Q: What does PBEsol give for TaNbSi3C5 in P3m1 (at 3 GPa) (remark: doubtful: the average over energy may be far from the value at the Fermi level itself, and can even change the other way)?
A: The density of electronic states g(E) within roughly 0.2 eV on either side of the Fermi level is 0.354 states/eV per atom.

Q: What does PBEsol give for the Ca-La-Ga compound CaLa$_2$Ga$_3$ in #123 (+1.2% uniaxial deformation along [001])?
A: The density of electronic states g(E) within roughly 0.2 eV on either side of the Fermi level is 0.807 states/eV per atom, the strain energy per atom is 0.363 meV per atom and the uniaxial stress σ (positive in tension) is 0.360 GPa.

Task: estimate the sX-LDA result for the gold silicide Au$_2$Si in #225.
Answer: density of electronic states g(E) within roughly 0.2 eV on either side of the Fermi level 0.316 states/eV per atom and average Fermi velocity 13.27 10⁵ m/s

Q: What does r²SCAN+SOC give for the hafnium zirconium titanium silicide Hf$_2$ZrTiSi$_2$ in #42?
A: The density of electronic states g(E) within roughly 0.2 eV on either side of the Fermi level is 0.420 states/eV per atom.